{"compound": "Rb₂PdF₅", "space_group": "P4/mmm", "system": "neutral fluorine self-interstitial, pure-element reservoirs, 32-atom supercell", "method": "LAK", "remark": "doubtful: it includes the strain energy of another functional's geometry", "formation enthalpy [eV]": -1.27}
{"compound": "scrutinyite (lead(IV) oxide)", "system": "erbium dopant on a lead site, 1 in every 16 substituted", "method": "GGA-PBEsol", "computed E_LUMO − E_HOMO [eV]": 0.000}